First-principles data

## Ti2TaNi2Al11 (P4mm), +1% biaxial strain in the (100) plane
DFT-PBE results
average volume per atom: 15.3 Å^3/atom

## Cu4InGa3O8 (P-3m1)
DFT-PBEsol results
heat of formation: -1.31 eV per atom